Computed values

| Crystal | Symmetry | Case | expt. | Method | Remark | ΔH_f [eV/atom] |
|---|---|---|---|---|---|---|
| rhombohedral LaO6SbSc2 | R32 | - | - | MACE-MPA-0 (machine-learned potential) | - | -2.99 |
| SrPbRu2O6 | Amm2 | - | - | MACE-MPA-0 (machine-learned potential) | - | -1.49 |
| orthorhombic GePt2Si | Pmn21 | - | - | PET-OMat-S (machine-learned potential) | - | -0.56 |
| ZrSiO4 | P21/c | - | ZrSiO4 (phase not stated): formation enthalpy -2033.4 kJ/mol (298 K) | GGA-PBEsol | - | -2.99 |
| Ta4FeS8 | F-43m | - | - | GGA-PBEsol | - | -0.95 |
| Pb3HgSe4 | R-3m | - | - | GGA-PBEsol | - | -0.42 |
| TiWS2Se2 | - | sheet | - | MACE-MPA-0 (machine-learned potential) | - | -0.88 |
| tetragonal Ca3IrNiO7 | I4mm | - | - | PBE+U | - | -2.16 |
| trigonal Cd8SSe4Te3 | P3m1 | - | - | PW91 | doubtful: it includes the strain energy of another functional's geometry | -0.55 |
| trigonal GaIn3SSe3 | P3m1 | - | - | PBE+D3 | doubtful: it includes the strain energy of another functional's geometry | -0.57 |
| MoTeSe | P3m1 | - | - | rev-vdW-DF2 | - | -0.27 |
| Ti2SSeTe2 | P3m1 | - | - | PBE+D3(BJ) | - | -0.98 |
| tetragonal HfN2Zr | P4/mmm | - | - | PET-OMAD-S (machine-learned potential) | - | -1.96 |
| monoclinic N2P2Sn3 | P21/m | - | - | GGA-PBEsol | - | 0.22 |
| AuAg9In2 | Cmmm | - | - | PET-MAD-S 1.6 (machine-learned potential) | - | -0.03 |
| TiPtPd2Si4 | Pm | - | - | PET-OMAD-S (machine-learned potential) | - | -0.58 |
| rhombohedral Ag3Br2Cl2Cu | R-3m | - | - | PW91 | doubtful: it includes the strain energy of another functional's geometry | -0.37 |
| cubic potassium chlorostannate | - | - | formation enthalpy -1518 kJ/mol, or -1.748 eV/atom (single crystal, 298 K) | SCAN | doubtful: it includes the strain energy of another functional's geometry | -1.70 |
| In5NP3As | Cc | Cc order with 42% unlike pairs | - | GGA-PBEsol | doubtful: it includes the strain energy of another functional's geometry | -0.09 |
| cubic In4N3P | P-43m | - | - | GGA-PBEsol | - | 0.06 |
| cubic perovskite BRh3Y | - | - | - | GGA-PBEsol | - | -0.78 |
| monoclinic LaO6Pb2Ta | C2/m | - | - | SevenNet-l3i5+D3(BJ) (machine-learned potential) | - | -2.37 |
| monoclinic N4Ti2VZr | P2/m | - | - | GGA-PBEsol | - | -1.71 |
| orthorhombic InSbSeTe2 | Imm2 | - | - | GGA-PBE | - | -0.17 |